First-principles data

Formula; System; Method; Remark; Surface segregation energy from a substitutional site in bulk Al, solute left at its as-cleaved site (negative if bound) [eV]
Mg at the Σ5 (310)[001] symmetric tilt grain boundary in fcc Al; one solute atom per 1.01 nm²; DFT-r2SCAN; not checked against measurements; -0.36